Compound & Symmetry & System & Method & Result \\
\hline
ordered In$_{0.5}$Al$_{0.5}$As$_{0.25}$Sb$_{0.75}$ & P$\bar{4}$m2 & - & TM & formation enthalpy -0.07 eV/atom \\
GaAl$_2$PSb$_2$ & P3m1 & ε$_{biax}$ = +2.4% in the (0001) plane & MS-B86bl & cell volume per atom 27.9 Å³/atom \\
Ti$_2$TaMoNb$_2$C$_6$ & C2 & - & DFT-HSE06 & cell volume per atom 10.5 Å³/atom \\
WNbRuCu & P2/m & - & DFT (LDA) & cell volume per atom 14.3 Å³/atom \\
YNb$_2$Ni$_2$ & I4/mmm & - & DFT-PBEsol & lowest ω$_{opt}$(Γ) (< 0 if imaginary) -115.9 cm^-1 \\
rock-salt TiC & Fm$\bar{3}$m & +0.75% strain applied along the [001] axis & PET-MAD-S 1.6 (machine-learned potential) & total energy per atom referenced to zero strain 0.774 meV/atom; uniaxial normal stress (compression negative) 3.222 GPa \\
CsRbO & F$\bar{4}$3m & - & DFT-HSE06 & calculated bandgap 2.69 eV \\
Rb2NiO2 & I4/mmm & - & PBEsol+U & largest on-site spin moment 1.457 Bohr magnetons \\